Simulation summary

crystal & symmetry & case & method & remark & substitution energy [eV] \\
\hline
Be2CuGaTe4 & I-42m & In substituting for Ga, 1 in 4 & r2SCAN & - & 0.11 \\
skippenite (Bi2Se2Te) & - & Al substituting for Bi, 1 in 14 & PET-OMAD-S (machine-learned potential) & doubtful: it includes the strain energy of another functional's geometry & -0.50 \\
Pt3In2 & P63/mmc & Bi substituting for Pt, 1 in 24 & HSE06 & doubtful: it includes the strain energy of another functional's geometry & 2.18 \\
Ti$_3$NbN$_4$ & Pm$\bar{3}$m & Zr on the Ti site ($\mathrm{Zr_{Ti}}$), 1 out of 12 & r2SCAN & - & 0.28 \\
Mg$_2$CuAl & P4mm & Zn on the Mg site ($\mathrm{Zn_{Mg}}$) (next to 1 Al, 4 Cu and 8 Mg), 1 out of 16 & rMS-RPBEl & doubtful: it includes the strain energy of another functional's geometry & 0.04 \\
RuRhZnSn & F$\bar{4}$3m & Al on the Zn site ($\mathrm{Al_{Zn}}$), 1 out of 8 & HSE06 & - & -1.44 \\
ScFeAl$_5$ & P4/mmm & Os on the Fe site ($\mathrm{Os_{Fe}}$), 1 out of 4 & r2SCAN & - & -1.09 \\
anticotunnite dimagnesium silicide & - & Pb on the Mg site ($\mathrm{Pb_{Mg}}$) (12-fold site), 1 out of 16 & rev-vdW-DF2 & doubtful: it includes the strain energy of another functional's geometry & 1.35 \\
cinnabar-type cadmium(II) telluride & - & Ni on the Cd site ($\mathrm{Ni_{Cd}}$), 1 out of 12 & SevenNet-0 (machine-learned potential) & doubtful & 1.08 \\
NbMo3SSe7 & P3m1 & Cl substituting for S, 1 in 4 & r2SCAN+rVV10+SOC & doubtful: it includes the strain energy of another functional's geometry & 0.70 \\
TiPdGe & P31m & Mn on the Ti site ($\mathrm{Mn_{Ti}}$), 1 out of 9 & r2SCAN & - & 1.11 \\
Au$_3$Al$_2$ & Pnma & Cu on the Au site ($\mathrm{Cu_{Au}}$) (next to 6 Al and 4 Au), 1 out of 24 & PBEsol & - & 0.63 \\
MoB & C2/c & Ru substituting for Mo, 1 in 14 & r2SCAN & - & 0.90 \\
ZrSeTe & Cm & As substituting for Te (site 1 of 4), 1 in 12 & PET-OMat-S (machine-learned potential) & doubtful: it includes the strain energy of another functional's geometry & 0.99 \\
Ta2WVS8 & P-6m2 & Bi substituting for Ta, 1 in 6 & PBEsol & doubtful: it includes the strain energy of another functional's geometry & 5.60 \\
hexagonal tricopper phosphide & - & Sn on the P site ($\mathrm{Sn_{P}}$), 1 out of 6 & WC & doubtful: it includes the strain energy of another functional's geometry & 0.89 \\
VPt$_7$Ge$_2$ & I4/mmm & Ti on the vanadium site ($\mathrm{Ti_{V}}$), 1 out of 5 & SevenNet-l3i5 (machine-learned potential) & - & -1.71 \\
Ca$_3$ZnO & R$\bar{3}$m & F on the O site ($\mathrm{F_{O}}$), 1 out of 7 & SevenNet-l3i5 (machine-learned potential) & - & 0.17 \\
HfTiB4 & I-4m2 & Ag substituting for Ti, 1 in 9 & MS-PBEl & doubtful: it includes the strain energy of another functional's geometry & 6.38 \\
chalcopyrite MgSiAs2 & I-42d & Co substituting for Si, 1 in 10 & r2SCAN+rVV10 & doubtful: it includes the strain energy of another functional's geometry & 2.06 \\
MnAl$_6$ & Cmcm & W on the Mn site ($\mathrm{W_{Mn}}$), 1 out of 4 & PET-OMat-S (machine-learned potential) & - & 1.03 \\
ZrS & I41md & W substituting for Zr, 1 in 18 & r2SCAN & - & 4.53 \\
SrAgSi & I-4m2 & Pd substituting for Ag, 1 in 10 & PBEsol & - & -0.82 \\
Ge5Si9C2 & Cm & Ga substituting for Si (site 6 of 9), 1 in 27 & PET-MAD-S 1.6 (machine-learned potential) & - & 0.42 \\
YPdZn4 & F-43m & Zr substituting for Y, 1 in 4 & r2SCAN & - & 0.70 \\
barium silicide (BaSi$_2$) & P4$_3$32 & Sc on the Ba site ($\mathrm{Sc_{Ba}}$), 1 out of 8 & SevenNet-0 (machine-learned potential) & - & 0.77 \\
Hf$_3$Zr$_3$RhSb$_2$ & P31m & Sc on the Hf site ($\mathrm{Sc_{Hf}}$), 1 out of 9 & r2SCAN & - & -0.07 \\
ordered Ta$_2$Ga$_{0.5}$Al$_{0.5}$C & P$\bar{6}$m2 & N on the C site ($\mathrm{N_{C}}$), 1 out of 8 & MACE-MPA-0 (machine-learned potential) & - & -0.30 \\
h-yttrium indate & - & Si on the In site ($\mathrm{Si_{In}}$), 1 out of 6 & MACE-MPA-0 (machine-learned potential) & - & -2.28 \\
NiBiTe & Pmn2$_1$ & Al on the Ni site ($\mathrm{Al_{Ni}}$), 1 out of 8 & MACE-MPA-0 (machine-learned potential) & - & 0.47 \\
stannite Cu$_2$HgSnSe$_4$ & I$\bar{4}$2m & vanadium on the Sn site, 1 out of 5 & PBEsol & - & -0.01 \\
Ti$_3$GeN$_2$ & P6$_3$/mmc & As on the N site ($\mathrm{As_{N}}$), 1 out of 16 & BEEF-vdW & doubtful: it includes the strain energy of another functional's geometry & 4.83 \\